rev-vdW-DF2 predicts that scission of surface-bound RuO(OH) into surface-bound RuO and OH on the Al/Ru termination of RuAl(110) (remark: this method puts whole depositions too far uphill) has a reaction energy (each species adsorbed separately) of 0.26 eV.
HSE06-D3(BJ)//r2SCAN+rVV10 gives the reaction O-H* + SiCl4 → O-SiCl3* + HCl (first ligand exchange) on hydroxylated bixbyite In2O3(111), with 3.4 bridging OH per nm² (1.78 nm² cell) (remark: not checked against measurements) a reaction energy (from the separated reactants to the separated products) of -1.20 eV, a reaction energy (from the separated reactants to the adsorbed products, before desorption) of -1.58 eV and a desorption energy of the gaseous product of 0.38 eV.